DFT results

Task: estimate the r²SCAN+rVV10 result for C4H12I3O2S2Tl (C2/c, No. 15).
Answer: average Bader charge of Tl 1.02 e, average Bader charge of H 0.09 e, average Bader charge of C -0.21 e, average Bader charge of O -1.31 e, average Bader charge of S 1.22 e and average Bader charge of I -0.36 e